DFT results

PET-OMat-S (machine-learned potential) predicts that orthorhombic In3AlNSb3 (Pmm2) ((001) plane strained biaxially by +1%) has an E_strained − E_unstrained of 1.104 meV atom⁻¹ and a mean in-plane stress σ_∥ (positive = tensile) of 0.608 GPa.
PBEsol gives tetragonal MnFeO2 (I41/amd) a formation energy per atom of -1.25 eV/atom.